First-principles data

crystal, symmetry, theory, remark, result
Pb2CdSnS4, "R-3m, rhombohedral", DFT-PBEsol, doubtful: the gap is so narrow that the bands may be inverted, hole mass (harmonic mean over directions) 0.262 m_e
BeCu2Br2Cl2, "Fmm2, orthorhombic", DFT-PBEsol, -, hole mass (harmonic mean over directions) 1.267 m_e; shear modulus (Hill average) 13.92 GPa; Young's modulus (Hill average) 36.42 GPa; highest zone-centre vibration of the computed cell 540.0 cm⁻¹; energy of mixing from BeCu2Cl4 and BeCu2Br4 in the I-42m structure 2.552 meV/atom; Poisson's ratio (Hill average) 0.308
Li2InGaSe2Te2, "C2, monoclinic", r2SCAN+rVV10, -, hole mass (harmonic mean over directions) 0.423 m_e
SrMgS2O8, "R-3, rhombohedral", DFT-PBEsol, doubtful, hole mass (harmonic mean over directions) 3.033 m_e